Calculated properties

Compound	Symmetry	Case	Functional	Result
Y4RuCu3	-	slab model of the (110) surface, about 7 Å thick, with Ni for the outermost Cu	DFT (r2SCAN)	work function Φ 3.4 eV
Au4AgIn	No. 12	-	DFT (r2SCAN)	volume per atom 18 A^3/atom